First-principles data

PET-MAD-S 1.6 (machine-learned potential) run on TaTi2Si2 [P4/mbm, tetragonal] finished: mean atomic volume = 15 Å^3/atom
HSE run on Cu2Pt2Co [R3m, rhombohedral], (11-20) slab, 6.7 Å thin film finished: calculated band-gap energy = 0.0 eV
HSE run on CuCaO2 [Cmcm, orthorhombic] finished: calculated band-gap energy = 0.0 eV [lab value: CuCaO2 (P4/mmm): band gap = 1.5 eV]
GGA-PBEsol run on YbRu2Si2, (100) film, about 8 Å thick, with Fe for the outermost Ru finished: work function Φ = 4.2 eV
GGA-PBEsol run on Cu2Ni3Ru2 [R3m, rhombohedral], (11-20) slab, 3.9 Å thin film finished: avg. NN distance rNN = 2.372 Å, film thickness measured between the outermost atomic centers = 2.435 Å, closest atom–atom distance = 2.224 Å
r²SCAN run on karelianite (V2O3), (10-11) slab, 4.0 Å thin film finished: surface energy = 1.7 J/m²
LDA run on alpha-Mg2C3, (001) slab, 9.3 Å thin film (remark: doubtful: it includes the strain energy of another functional's geometry) finished: surface energy = 1.2 J/m²
HSE run on ordered MgSe0.8Te0.2 [I-4m2, tetragonal], (100) slab, 6.4 Å thin film finished: calculated minimum direct band gap = 2.886 eV